Calculated properties

reaction Ta(CH3)* + H* → Ta* + CH4* on N-terminated ε-TaN(10-11)
functional: rev-vdW-DF2
remark: the saddle is only one stage's, and another may be higher; DFT didn't follow the whole path
stretched Ta-C bond length in the TS geometry (bond breaking): 3.70 Å
C-H bond length in the transition state (forming bond): 1.10 Å
magnitude of the imaginary frequency at the transition state in the rigid-slab approximation: 47 cm^-1
net Bader charge of the adsorbate at the transition state: 0.81 e
zero-point energy correction to the forward activation energy: 0.12 eV

dissociation of adsorbed Ta(C₂H₅)Br₄ into adsorbed TaBr₄ and C₂H₅ on the Al-terminated Al₃Ta(110) surface
functional: rev-vdW-DF2
remark: the barrier may be too low, as DFT didn't follow the whole path
stretched Ta-C bond length in the TS geometry (bond breaking): 3.25 Å
magnitude of the imaginary frequency at the transition state in the rigid-slab approximation: 39 cm^-1
net Bader charge of the adsorbate at the transition state: -2.28 e
zero-point energy correction to the forward activation energy: -0.04 eV